{"compound": "α-cristobalite SiO2(101) surface with 4.9 single silanol groups per nm²", "system": "band of the O-H stretch of OH bonded to Si (2 modes per cell) at the reacting site before the step O-SiMe3* + AlCl3 → O-AlCl2* + SiMe3Cl (earlier: SiMe3(NMe2) binds at O-H and loses NMe2 as HNMe2), supercell cross-section 1.6 nm²", "method": "PBEsol", "remark": "not checked against measurements", "infrared intensity (per cell, field normal to the surface) [km/mol]": 32}
{"compound": "hydroxyl-terminated monoclinic HfO2(-111) with 2.3 terminal and 2.3 bridged OH per nm²", "system": "band of the Hf-O stretch of O bonded to Hf and Si (mixed with the antisymmetric Hf-O stretch of O bonded to three Hf and Si; one mode per cell) at the reacting site after the step O-H* + Si2Cl6 → O-Si(SiCl3)Cl2* + HCl (SiCl3 = trichlorosilyl), supercell cross-section 1.3 nm²", "method": "r²SCAN+rVV10", "remark": "not checked against measurements; the product may have lower forms", "infrared intensity (per cell, field normal to the surface) [km/mol]": 19}